Calculated properties

According to GGA-PBEsol, the band of the bend of OH bonded to Si (mixed with the Si-O stretch of OH bonded to Si; motion of the slab's own bonds; one mode per cell) at the reacting site before the step O-H* + Ir(MeCp)(chd) → O-Ir(chd)* + MeCpH (chd = 1,3-cyclohexadiene) on α-cristobalite SiO2(101) with a single-silanol density of 4.9 nm⁻² (1.6 nm² per periodic cell) (remark: not checked against measurements) has an out-of-plane IR intensity per cell of 6.5 km/mol.